Calculations on Al(acac)Cl2 adsorbed on Al/Cu-terminated η2-CuAl(001) (axes b < c < a) (acac: acetylacetonate) with rev-vdW-DF2 yield a change in zero-point energy upon adsorption of -0.03 eV, a q_Bader(ads) of -1.97 e, a work function change upon adsorption at one adsorbate per 1.48 nm² of 0.40 eV and a highest adsorbate normal-mode frequency (harmonic approximation) of 3066 cm-1.
Calculations on BHCl2 adsorbed on Rh(100) with rev-vdW-DF2 yield a change in zero-point energy upon adsorption of -0.04 eV, a q_Bader(ads) of -0.23 e, a work function change upon adsorption at one adsorbate per 1.16 nm² of 0.01 eV and a highest adsorbate normal-mode frequency (harmonic approximation) of 1733 cm-1.
Calculations on ZrI₃ at Al-terminated ZrAl₃(110) (D0₂₃ phase) with rev-vdW-DF2 yield a change in zero-point energy upon adsorption of 0.01 eV, a q_Bader(ads) of -0.51 e, a work function change upon adsorption at one adsorbate per 1.47 nm² of 0.33 eV and a highest adsorbate normal-mode frequency (harmonic approximation) of 184 cm-1.
Calculations on the NHNH adsorbate on Ir(100) with rev-vdW-DF2 yield a change in zero-point energy upon adsorption of 0.11 eV, a q_Bader(ads) of -0.49 e, a work function change upon adsorption at one adsorbate per 1.19 nm² of -0.77 eV and a highest adsorbate normal-mode frequency (harmonic approximation) of 3354 cm-1.